First-principles data

r2SCAN gives grain-boundary diffusion of Co along the (10-13)[1-210] symmetric tilt boundary of hcp Ru (remark: this method missed its lab check) an Em of the Co–vacancy complex on Ru sites, ∥ [1-210] of 1.12 eV, an Em of the Co–vacancy complex on Ru sites, ∥ [30-3-2] of 2.70 eV, a Co interstitial(cy) migration barrier along [1-210] of 2.10 eV and a Co interstitial(cy) migration barrier along [30-3-2] of 3.22 eV.